Simulation summary

crystal	symmetry	system	experiment	theory	remark	result
BaNi3O6	C2/m, No. 12	-	-	r²SCAN	-	largest site-resolved magnetic moment 1.60 Bohr magnetons; magnetic polarization J 0.00 T; min(E_non-FM) − EFM -7 meV per magnetic atom
CrVTe2I	Pnma, No. 62	-	-	r²SCAN+rVV10	-	net spin moment 1.20 μB/atom
skutterudite rhodium triantimonide	-	-	density 7.9 g/cm³ (skutterudite, 298 K, X-ray density)	r²SCAN+rVV10	-	theoretical density 7.79 g/cm3; cohesive energy (E_coh) 3.99 eV/atom; Fermi-level density of states 0.00 per eV per atom
Sr2BrCl3	Pn-3m	-	-	r²SCAN+rVV10	-	net spin moment 0.00 μB/atom
LiAgSnF6	R3, No. 146	-	-	r²SCAN	-	net spin moment 0.00 μB/atom
NbBeB	P-6m2, No. 187	element: Be, temperature: 1200, vacancies: 2	-	PET-MAD, by classical dynamics	an upper limit	base-10 logarithm of the beryllium tracer diffusivity D* (or its upper bound) at 1200 K and 2% vacancies on the Be sublattice, by MD using a universal MLIP -7.86 cm²/s
AgFe3O6	P-31m, No. 162	-	-	r²SCAN+U	-	ΔEf -1.11 eV/atom
V3CAs	Pnma, No. 62	-	-	r²SCAN	-	calculated band-gap energy 0.00 eV
half-Heusler ErPtSb	-	-	-	r²SCAN	-	theoretical density 11.55 g/cm3; E_hull (compound itself excluded from the hull) -204 meV per atom
Na2Mn3O7	P-1, No. 2	-	-	r²SCAN+U	-	theoretical density 3.91 g/cm3; E_hull (compound itself excluded from the hull) -59 meV per atom
Er2Rh3Ga	R-3m, No. 166	-	-	r²SCAN	-	V/N 17.4 Å³/atom
Nd2(O2)3	P6/m	-	-	r²SCAN	-	theoretical density 4.98 g/cm3; E_hull (compound itself excluded from the hull) 331 meV per atom
SiPN3	Pna21	-	-	r²SCAN	-	V/N 11.2 Å³/atom
MnAl2O4 spinel	Fd-3m	start: HSE06	-	G0W0@HSE06	-	HSE06+G0W0 band gap 6.03 eV; spin-conserving Eg^dir (G0W0/HSE06) 6.03 eV; CBM spin splitting ΔE_CBM (G₀W₀/HSE06) 0.00 eV; VBM spin splitting (G0W0, HSE06 starting point) 0.00 eV
Li4NiCrN4	P2/c, No. 13	-	-	r²SCAN	-	largest site-resolved magnetic moment 1.19 Bohr magnetons; magnetic polarization J 0.00 T; min(E_non-FM) − EFM -8 meV per magnetic atom
Co3InN	Pm-3m	-	-	PBE	-	theoretical density 8.90 g/cm3; E_hull (compound itself excluded from the hull) -18 meV per atom; cohesive energy (E_coh) 4.55 eV/atom; Fermi-level density of states 0.51 per eV per atom
rutile manganese(II) fluoride	P4_2/mnm, No. 136	-	formation enthalpy -803 kJ/mol (298 K)	PBE	-	ΔEf -2.33 eV/atom
potassium tantalate	Ima2, No. 46	compare: structure	-	LDA against the same structure	-	LDA energy relative to the lower-energy structure reported for its trial 114 meV per atom
lithium ferrite	R-3m, No. 166	-	-	r²SCAN+U	-	calculated minimum vertical gap between the valence and conduction bands 2.20 eV
NaTbSe2	R-3m	-	-	HSE06	4f levels left out	calculated band-gap energy 2.59 eV
MnIrGe	P4/nmm	-	-	r²SCAN	-	net spin moment 0.00 μB/atom
Na2CuMnCl6	P2_1/c, No. 14	-	-	r²SCAN+rVV10	-	ΔEf -1.59 eV/atom
LuO(OH)	P63mc	-	-	r²SCAN+D4	-	V/N 10.1 Å³/atom
CsPbBiF6	P-1, No. 2	gap: HSE06, wavelength: 589, thickness: 500	-	r²SCAN with independent particles and HSE06's gap, where absorption reaches 1 per μm	by direct transitions alone, 0.18 eV above the indirect gap	photon energy at α = 1 × 10⁴ cm⁻¹ 5.95 eV
Sm4Mg13Ni4Cd3	P2/m, No. 10	-	-	r²SCAN	-	V/N 21.4 Å³/atom
CsAgMnO3	Pmma, No. 51	-	-	r²SCAN+U	the magnetic order is undecided	net spin moment 0.50 μB/atom
Sr2NiRhO6	Fm-3m, No. 225	-	-	r²SCAN	-	theoretical density 6.05 g/cm3; E_hull (compound itself excluded from the hull) 60 meV per atom; cohesive energy (E_coh) 4.91 eV/atom
GdZnGe	P63/mmc	-	-	r²SCAN	-	bulk modulus B 83 GPa
TiCu4Be	R3m, No. 160	-	-	r²SCAN	-	V/N 11.7 Å³/atom
MnPtTe2S	P-3m1, No. 164	-	-	r²SCAN+rVV10	-	largest site-resolved magnetic moment 4.01 Bohr magnetons; magnetic polarization J 0.00 T; Fermi-level spin polarization magnitude 0.0 %; min(E_non-FM) − EFM -219 meV per magnetic atom
Sc3OsC4	Immm	-	-	r²SCAN	-	Fermi-level density of states 0.29 per eV per atom
Al(CN2)(NH2)	I2_12_12_1, No. 24	-	-	PBE	-	theoretical density 1.21 g/cm3; E_hull (compound itself excluded from the hull) 30 meV per atom; cohesive energy (E_coh) 5.01 eV/atom